Calculations on LiTiPtTl [F-43m, no. 216] with r²SCAN+rVV10 yield a magnetic moment of 0.00 Bohr magnetons per atom. With r²SCAN, of the electrons alone, at long wavelengths, we obtain for Cs2AuPO4 [C2/m, no. 12] a birefringence Δn of 0.105 and a refr. index of 1.609. Calculations on ordered SiAs0.5P0.5 [R3m, no. 160] with HSE yield a theoretical E_gap of 0.83 eV. With r²SCAN+rVV10, we obtain for Ca4Sb2S [I-42d] a bulk modulus B of 41 GPa. Calculations on CuAlSiO4 [R-3] with r²SCAN+U yield a theoretical minimum direct energy gap of 2.23 eV. Calculations on ordered Zr0.25Ti0.75N [Cmmm, no. 65] with r²SCAN yield a theoretical E_gap of 0.00 eV. Calculations on silicon(II) sulfide [Cmc21, no. 36] with r²SCAN+D4 yield a magnetic moment of 0.00 Bohr magnetons per atom. With r²SCAN+rVV10, we obtain for Bi2Hg3TaF12 [P-1, no. 2] a minimum principal-axis plasma energy ħω_p,min of 0.00 eV, a plasma frequency anisotropy ωp,mid/ωp,max along the principal axes of 0.45, an integrated solar absorptance A_sol of an optically flat surface of 60 %, a T_vis (daylight, 10 nm thick film) of 79 %, a plasmonic quality factor −ε1/ε2 at 633 nm of 0.00 and an optical reflectance for 633 nm light of 43 %. Calculations on BeAlAsTe(11-20) surface [P63mc, no. 186] with r²SCAN yield an E_surf of 0.62 J m-2. With phonons alone in PBEsol, with the spins held in order, at 300 K, we obtain for L12 FeNi3 a phonon-limited electron mean free path at 300 K of 66.3 nm and an electron-phonon resistivity ρe-ph at T = 300 K of 2.05 micro-ohm cm. Calculations on GaSbTe [Pnma, no. 62] (temperature: 600, bands: hse06, carriers: electrons, doping: 19) with r²SCAN's bands fitted to HSE06's (with spin-orbit coupling) yield a HSE06+SOC band gap of the bands used of 0.79 eV. Calculations on Th2Te5 [Cmcm, no. 63] with r²SCAN+D4, from the optical spectrum yield a Drude plasma frequency of 3.95 eV. Calculations on TlTmTe2 [R-3m, no. 166] (carriers: electrons) with full matrix elements in PBEsol, on HSE06's bands yield an electron mobility calculated with full electron–phonon matrix elements of 52 cm²/(V s). Calculations on tricopper germanide(331) surface [Fm-3m, no. 225] with r²SCAN yield an E_vac − EF of 4.67 eV. Experiment gives Cu3Ge (ε1, orthorhombic, Pmmn) a work function of 4.47 eV (film, epitaxial on c-plane sapphire, average, calibrated against HOPG, KPFM). With HSE, we obtain for MoSiP3 [P-3m1, no. 164] a theoretical E_gap of 1.08 eV. With Boltzmann equation in r²SCAN+U, we obtain for tristrontium tungstate [P21/c, no. 14] (temperature: 300) an average lattice thermal conductivity at 300 K (r2SCAN+U) of 1.45 W/mK, a r2SCAN+U BTE phonon thermal conductivity κph in the direction of poorest heat conduction at 300 K of 1.31 W/mK, a κL,max/κL,min at 300 K from the r²SCAN+U phonon BTE of 1.20, a mean relative phonon linewidth at 300 K (r2SCAN+U) of 4.2 % and a proportion of κ_lat due to intermode phonon tunnelling at 300 K (Boltzmann transport, r²SCAN+U) of 37.33 %.